Computed values

compound  functional  remark  log10 of the upper-bound first-order rate constant (s⁻¹) at 300 °C under 100 Pa of N2
gas-phase reaction W((CH3)3CN)2(N(CH3)2)2 → W((CH3)3CN)2(N(CH3)2) + N(CH3)2  a collision-limit estimate on ωB97M(2)//PBE0-D3(BJ) with Lindemann falloff  not checked against measurements  -12.3